In5P4As (I-4m2) / GGA-PBE / V/N 27 Å³ per atom
PbSi5C6 (P31m) / HSE06@PBE / calculated electronic band gap 3.0 eV